Q: What does rev-vdW-DF2 give for diffusion of the interstitial N along the coincidence interface of Al-terminated θ-CuAl2(001) with two sheets of graphene (graphene strained by 3.5% and -0.4% to fit a 3:20 surface-cell match at 15° rotation) (remark: the same calculation in r2SCAN missed its lab check; an idealized interface)?
A: The energy change on moving the defect from bulk CuAl$_2$ to the boundary (negative if energetically favourable) is 0.20 eV.